First-principles data

1. bare TiC(100), ordered monolayer of the thiol C18H38S (R-SH → RS* + ½ H2, R = octadecyl), 4.29 molecules per nm², 2 per cell: optB88-vdW on rev-vdW-DF2 geometries (remark: not checked against measurements; noisy by about 0.05 eV) bare-substrate work function 4.69 eV
2. bixbyite In2O3 (Ia-3), Ru on In's site, charge +1, spin 1, on the In site with 6 O at a mean 2.18 Å, about Ci symmetry, nucleus: In with 6 O at 2.12 to 2.30 Å, 3.34 Å from the atom with the most spin, mean of 2 alike: DD-PBE0 on HSE06 geometries (remark: the isotropic part lacks core polarization) ¹¹⁵In isotropic hyperfine constant 71.7 MHz, ¹¹⁵In dipolar hyperfine coupling T (A∥ = A_iso + 2T) 3.21 MHz
3. Ce:Hf0.5Zr0.5O2 in the antipolar Pbca phase, 12.5 cation% Ce, clamped to the polar phase's (001) plane at -2% biaxial strain, in its own lowest orientation, one quasi-random Hf14Zr14Ce4O64 cell: r2SCAN+rVV10 effective CN of O 3.4, average bond length lav of O 2.154 Å
4. pristine p(2×2)-reconstructed Ge(100) with buckled dimers, O atom (bonded to C; O-C 1.16 Å) of intact adsorbed dicobalt hexacarbonyl tert-butylacetylene, coverage 0.78 per nm²: r2SCAN+rVV10 (remark: partly dissociated, with a bond stretched by over 18%) vertical position with respect to the top non-H surface atom prior to adsorption 4.9 Å
5. surface reaction CH3CH2I_ads → CH3CHI_ads + H_ads on Rh(111) with 6.0 × 10¹⁴ cm⁻² of preadsorbed Cl, 1.01 nm² cell: r2SCAN+rVV10//rev-vdW-DF2 (remark: not checked against measurements; the slab's lower magnetic state isn't used) ΔE_rxn (species adsorbed separately) 0.24 eV
6. 4H-silicon carbide, pair made of arsenic on the silicon site and scandium on the silicon site, 4H polytype, charge 0, on the Si site with 4 C at 1.89 to 1.90 Å and the Si site with 4 C at 1.88 to 1.89 Å, atom: As with 4 C at 1.88 to 1.94 Å, part of the defect: HSE06 ΔSCF on r2SCAN geometries (remark: such values missed their lab check) As 3d binding energy minus that of arsenic substituting for silicon in charge state +1 -0.45 eV
7. CuZn (#221), in shear on (112) along [-1-11], other stresses relaxed: r2SCAN meta-GGA initial shear modulus 11.8 GPa
8. non-crystalline In-Ga oxide of metal composition In:Ga = 1:5, O atom (bonded to 1 In and 2 Ga; 3.54 Å from the defect) at an O vacancy holding one H (charge -1; as H on metal; the missing O was bonded to 1 In and 2 Ga; nearest metals Ga at 1.4 Å, Ga at 1.6 Å, In at 2.4 Å, Ga at 2.9 Å and Ga at 3.4 Å): r2SCAN meta-GGA (remark: not checked against measurements; a learned potential made the glass; metals trap two of the electrons, and in HSE06 such forms are almost never as stable as charge +1; without the cell's charged background, about 0.2 eV higher per unit of positive charge; with the core hole its sign may differ) initial-state O 1s core-level binding energy shift relative to the O average in the defect-free film 0.04 eV, defect-induced initial-state shift in the O 1s binding energy of the same atom 0.32 eV
9. Ta(CH3)3Cl2(a) → Ta(CH3)3Cl(a) + Cl(a) on Al-terminated Al3Ta(110) predosed to a coverage of 17.2 H atoms/nm², 1.4 nm² cell: r2SCAN+rVV10//rev-vdW-DF2 (remark: the same calculation in rev-vdW-DF2 missed its lab check on clean surfaces' barriers; the barrier may be too high, as the path starts above the reactants' lowest state; the surface itself rearranges; the layer rearranges into a higher form than its reference, and a lower one may exist; the search may have missed a lower arrangement of the layer; may include a further rebuilding of the surface; it binds differently on the clean surface) ETS(covered) − ETS(clean), both relative to the gas phase 0.29 eV
10. adsorbate-free Co(0001), surface Co atom (bonded to 9 Co, and to O of the adsorbate; 0.1 Å above the adsorbate-free surface's top heavy atom) beside the adsorbed product of the step OMe* → H2C=O* + H* (earlier: OMe is adsorbed alone), coverage 1.19 per nm²: r2SCAN ΔSCF on r2SCAN+rVV10 geometries (remark: its calibration, in a metal, may not carry over; the product may have lower forms; about the mean of a spin-split line) Co 2p3/2 BE (vs. EF, one-point calibration to experiment) 778.40 eV
11. Si vacancy with added 3 H near the interface of pseudomorphic Si0.75Ge0.25 on Si(001), 3.4 Å into the Si0.75Ge0.25 from interface 1: HSE06 hybrid DFT (remark: one site in one model; not checked against measurements) energy released on binding 3 free H atoms at constant charge +1 9.01 eV, binding energy relative to 3 free H atoms (positive if bound), Fermi level at mid-gap of Si0.75Ge0.25 8.64 eV, binding energy of 3 H atoms with respect to free atoms, positive for bound, Fermi level at the Si0.75Ge0.25 conduction-band edge 7.98 eV
12. gaseous PH2(OtBu), name: (tert-butoxy)phosphine: G0W0@ωB97X-D3(BJ)//ωB97X-D3(BJ) EB of occupied level 1 (numbered from the HOMO, degenerate levels grouped) 9.6 eV, EB of occupied level 2 (numbered from the HOMO, degenerate levels grouped) 10.6 eV, EB of occupied level 3 (numbered from the HOMO, degenerate levels grouped) 11.5 eV, EB of occupied level 4 (numbered from the HOMO, degenerate levels grouped) 12.7 eV, EB of occupied level 5 (numbered from the HOMO, degenerate levels grouped) 13.1 eV, EB of occupied level 6 (numbered from the HOMO, degenerate levels grouped) 13.4 eV
13. (CH3)2NNH2* → N(CH3)2* + NH2* on the Mo(110) surface with 2.3 (Cp) nm⁻² preadsorbed, 1.75 nm² cell: harmonic transition-state theory on optB88-vdW//rev-vdW-DF2 (remark: the same calculation in rev-vdW-DF2 missed its lab check on clean surfaces' barriers; any barrier to entering the layer is left out; may be too fast, as any rise to the separated fragments isn't counted) base-10 logarithm of the reaction probability per incident gas molecule at 300 °C, if not blocked by the layer 0.0
14. reaction Ru(Me-amd)2(CO)2* → Ru(Me-amd)2(CO)* + CO* on Ru(0001), Me-amd: N,N'-dimethylacetamidinate: optB88-vdW//rev-vdW-DF2 (remark: the same calculation in rev-vdW-DF2 missed its lab check; the barrier may be far too high, as the path may not begin at the reactant's lowest pose) intrinsic activation energy of the surface step, from the adsorbed reactant 0.25 eV, transition-state energy relative to the gas-phase reactant -4.36 eV
15. cubic diamond (carbon), pair made of a magnesium substitutional and a single vacancy, charge +1, spin 3/2, about C2h symmetry, nucleus: C with 4 C at 1.53 to 1.54 Å, 2.41 Å from the atom with the most spin, mean of 4 alike: HSE06 hybrid DFT (remark: a state with opposed spins is lower; the ground state is unsure) isotropic ¹³C hyperfine coupling constant 8.57 MHz, ¹³C anisotropic hyperfine parameter b (A∥ = a + 2b) 1.79 MHz, integrated spin magnetization in the atom's Voronoi volume 0.037 electrons, site-projected net spin of s character (PAW sphere) 0.004 electrons, PAW-sphere p spin population of the atom 0.024 electrons
16. NH2/NH-terminated β-Si3N4(10-10) (4.5 NH2/nm², 4.5 NH/nm²), etch step (*N)3Si(NH2) + HCl(g) → (*N)3SiCl + NH3(g) (HCl replacing NH2), 1.32 nm² cell: r2SCAN+rVV10 (remark: the saddle covers only a later part of the step) ΔE_ZPE of the transition state vs. separated reactants 0.19 eV
17. monoclinic hafnia (#14), pair made of sulfur on the oxygen site and titanium on the hafnium site, charge -1, spin 1/2, on the O site with 3 Hf at a mean 2.08 Å, about C1 symmetry, nucleus: O with 1 Ti at 1.91 Å and 2 Hf at 2.03 to 2.12 Å, 1.91 Å from the atom with the most spin: r2SCAN on HSE06 geometries (remark: in a test radical the isotropic part was over 25% off the all-electron value) isotropic hyperfine parameter a for ¹⁷O 5.82 MHz, ¹⁷O anisotropic HFCC A_aniso (A∥ = A_iso + 2A_aniso) 0.30 MHz
18. Sc/W co-doped tetragonal ZrO2 (P42/nmc) with 6.25% Sc and 3.12% W on the cation sites, stress-free, one quasi-random Zr29Sc2WO64 cell: r2SCAN+rVV10 average Bader charge of Sc 2.14 e, average Bader charge of Zr 2.70 e, average Bader charge of W 3.08 e, average Bader charge of O -1.34 e
19. rutile germania, cadmium on the germanium site, charge -1, spin 1/2, about D2h symmetry, nucleus: Ge with 6 O at 1.85 to 1.91 Å, 3.45 Å from the atom with the most spin, mean of 4 alike: r2SCAN on HSE06 geometries (remark: the isotropic part lacks core polarization) a_iso(⁷³Ge) 3.10 MHz, ⁷³Ge anisotropic hf coupling A_aniso (A∥ = A_iso + 2A_aniso) -0.12 MHz
20. hexagonal lanthana (#164), pair made of germanium on the lanthanum site and an oxygen self-interstitial, charge 0, spin 1/2, about C1 symmetry, nucleus: O with 1 O at 2.19 Å and 5 La at 2.49 to 2.88 Å, with the most spin: r2SCAN on HSE06 geometries (remark: this charge is never the stable one; in a test radical the isotropic part was over 25% off the all-electron value) isotropic hyperfine parameter a for ¹⁷O -110 MHz, ¹⁷O anisotropic HFCC A_aniso (A∥ = A_iso + 2A_aniso) -82.2 MHz
21. MgZn3Se4 (P-43m), Ge on Se's site, an ordered alloy: HSE06 hybrid DFT (remark: this charge state isn't settled) minimum Ge–Zn interatomic distance in charge state -1 2.37 Å, off-centre displacement of the Ge atom at charge -1 0.15 Å, minimum Ge–Zn interatomic distance in charge state -2 2.34 Å, off-centre displacement of the Ge atom at charge -2 0.10 Å
22. low-density amorphous InGaZnO4 (4.75 g/cm³), metal with a share of the trapped electrons at interstitial H (charge -1; with two electrons trapped on metals): r2SCAN meta-GGA (remark: such values missed their lab check; a learned potential made the glass; some sites may ionize in a larger cell; some sites aren't minima in HSE06; most sites include a lasting rearrangement of the glass; most sites are probably less stable than at charge +1) site-averaged magnitude of the ⁷¹Ga NMR quadrupolar coupling C_Q (6 such Ga sites) 20.3 MHz, ⁷¹Ga nuclear quadrupole coupling constant C_Q (smallest absolute value, 6 sites with Ga in that position) 16.1 MHz, magnitude of the strongest ⁷¹Ga NMR quadrupolar coupling C_Q among 6 such Ga sites 24.7 MHz, std. dev. (1σ) of abs(C_Q) for ⁷¹Ga over 6 sites where the atom is Ga 3.5 MHz
23. gaseous TaCl4(OH), name: tetrachloro(hydroxo)tantalum: CCSD(T)//ωB97X-D3(BJ) (remark: not checked against measurements) ionisation energy (vertical) 11.25 eV, adiabatic ionization potential 10.08 eV, EA (vertical) 2.01 eV, EA_ad 2.34 eV, anion vertical detachment energy 2.62 eV
24. heavily H-doped In2O3 (Ia-3) with 1.04% substitution on the O sublattice (4.8×10²⁰ cm⁻³), periodic array of neutral dopants, at the undoped r2SCAN lattice, no spin-orbit coupling: r2SCAN meta-GGA (remark: the same calculation in HSE06 missed its lab check) optical band gap widening of the undoped host with the same number of electrons in the rigid-band model 0.854 eV, electron effective mass from the plasma frequency (undoped host, rigid bands, same n) 0.329 m_e, unscreened free-carrier plasma energy from rigid filling of the undoped host's conduction bands to the same electron concentration 1.41 eV